DFT results

According to PET-OMAD-S (machine-learned potential), Hf6CNO (space group #149) (-1.5% uniaxial strain along [1-100]) has a frequency of the lowest Γ-point optical mode (negative values denote imaginary frequencies) of 94.73 1/cm. According to DFT (r2SCAN), Ga2Al3N5 (space group #139) has a frequency of the lowest Γ-point optical mode (negative values denote imaginary frequencies) of 125.0 1/cm, a lattice thermal conductivity at room temperature, averaged over x, y and z of 24.64 W/m·K, a 300 K lattice thermal conductivity (LTC) transverse to the c axis of 27.06 W/m·K and an average lattice thermal conductivity of the isotopically pure crystal at room temperature of 24.81 W/m·K. At the hybrid DFT (HSE06) level, NaBrF2 (space group #194) (at 16 GPa) shows a frequency of the lowest Γ-point optical mode (negative values denote imaginary frequencies) of -91.51 1/cm. According to hybrid DFT (HSE06), SrPt3P (space group #99) has a frequency of the lowest Γ-point optical mode (negative values denote imaginary frequencies) of 79.60 1/cm. At the HSE06+D3 level, monochlorogermane (GeH3Cl) (space group #36) (at 4.5 GPa) shows a frequency of the lowest Γ-point optical mode (negative values denote imaginary frequencies) of 67.84 1/cm. At the DFT (LDA) level, LaFe2Ge2 (space group I4/mmm) (+1.6% uniaxial strain along [100]) shows a frequency of the lowest Γ-point optical mode (negative values denote imaginary frequencies) of 125.7 1/cm. At the DFT-PBEsol level, Co2GaGe2 (space group #164) shows a frequency of the lowest Γ-point optical mode (negative values denote imaginary frequencies) of 139.5 1/cm, a ρab (phonon-limited, 300 K) of 9.807 micro-ohm cm, a phonon resistivity ρph parallel to c at room temperature of 18.24 micro-ohm cm, an electron-phonon coupling constant λ of 0.162 and an electronic MFP λe (T = 300 K) of 15.44 nm. According to DFT (LDA), TiCuAl2 (space group #123) has a frequency of the lowest Γ-point optical mode (negative values denote imaginary frequencies) of 177.9 1/cm. According to DFT (r2SCAN), In4Al3P6Sb (space group #8) (+1.5% shear strain between [001] and [010]) has a frequency of the lowest Γ-point optical mode (negative values denote imaginary frequencies) of 55.64 1/cm. According to DFT (LDA), CsRbGeCl4 (space group #107) (+1% uniaxial strain along [110]) has a frequency of the lowest Γ-point optical mode (negative values denote imaginary frequencies) of 42.16 1/cm. At the PET-OMat-S (machine-learned potential) level, LaCdGa2Al (space group #119) shows a frequency of the lowest Γ-point optical mode (negative values denote imaginary frequencies) of 47.33 1/cm. At the PET-OMat-S (machine-learned potential) level, WRu3N4 (space group Cmm2) shows a frequency of the lowest Γ-point optical mode (negative values denote imaginary frequencies) of 47.03 1/cm. According to DFT (r2SCAN), Sr2HfSe4 (space group #55) has a frequency of the lowest Γ-point optical mode (negative values denote imaginary frequencies) of 12.72 1/cm, a lattice thermal conductivity at room temperature, averaged over x, y and z of 1.447 W/m·K and an average lattice thermal conductivity of the isotopically pure crystal at room temperature of 1.455 W/m·K. At the DFT (r2SCAN) level, Ga2Al2PBi3 (space group #156) shows a frequency of the lowest Γ-point optical mode (negative values denote imaginary frequencies) of 27.21 1/cm, a lattice thermal conductivity at room temperature, averaged over x, y and z of 8.588 W/m·K, a 300 K lattice thermal conductivity (LTC) transverse to the c axis of 9.824 W/m·K and an average lattice thermal conductivity of the isotopically pure crystal at room temperature of 8.629 W/m·K. At the HISS level, RuB2 (space group Pmmn) (+2.25% shear strain between [001] and [100]) shows a frequency of the lowest Γ-point optical mode (negative values denote imaginary frequencies) of 165.6 1/cm. According to rVV10, ZrPtSSe3 (space group #156) (+0.75% biaxial strain in the (0001) plane) has a frequency of the lowest Γ-point optical mode (negative values denote imaginary frequencies) of 27.79 1/cm. At the DFT-PBEsol level, RuCu4Al5 (space group #123) shows a frequency of the lowest Γ-point optical mode (negative values denote imaginary frequencies) of 81.25 1/cm. According to PET-OMAD-S (machine-learned potential), LaScCu2 (space group #225) has a frequency of the lowest Γ-point optical mode (negative values denote imaginary frequencies) of 70.12 1/cm. According to MACE-MPA-0 (machine-learned potential), PtPbBiO6 (space group #149) has a frequency of the lowest Γ-point optical mode (negative values denote imaginary frequencies) of 67.93 1/cm. According to PET-OMat-S (machine-learned potential), HfZrMoRh (space group #216) has a frequency of the lowest Γ-point optical mode (negative values denote imaginary frequencies) of 148.7 1/cm. At the DFT-PBEsol level, hafnium(IV) oxide (HfO2) (space group #31) shows a frequency of the lowest Γ-point optical mode (negative values denote imaginary frequencies) of 116.2 1/cm, a ⟨ε∞⟩ of 5.113 and a direction-averaged n(0) of 2.261. Experiment gives HfO2 (phase not stated) an electronic permittivity of 4 (from refractive index squared) and a refractive index of 1.95 (infrared). According to DFT-PBEsol, Ba2AuCu (space group #160) (+1.2% uniaxial strain along [1-100]) has a frequency of the lowest Γ-point optical mode (negative values denote imaginary frequencies) of 47.38 1/cm. At the DFT (LDA) level, InScO3 (space group #161) shows a frequency of the lowest Γ-point optical mode (negative values denote imaginary frequencies) of 145.5 1/cm. At the DFT (r2SCAN) level, MgZn3Se2Te2 (space group #156) shows a frequency of the lowest Γ-point optical mode (negative values denote imaginary frequencies) of 31.87 1/cm.